First-principles data

crystal  system  functional  remark  ΔE vs. polar Pca21 film [meV per formula unit]
tetragonal (P42/nmc) HfO2:Ba with Ba at a cation-site fraction of 3.12% and compensating V_O at an O-site fraction of 1.56%  on a (111) polar-phase template at 0% epitaxial strain, in its own energetically favored orientation, one Hf31BaO63 quasirandom configuration  DFT-PBEsol  the same calculation in r2SCAN+rVV10 missed its lab check; the tetragonal cell is distorted, and is tetragonal only on average  44.2
vacancy-compensated Ca-doped HfO2 (monoclinic, P21/c) with 3.12% Ca on cation sites and 1.56% vacancies on O sites  on a (001) polar-phase template at -1% epitaxial strain, in its own energetically favored orientation, one Hf31CaO63 quasirandom configuration  r²SCAN+rVV10  not checked against measurements  -28.6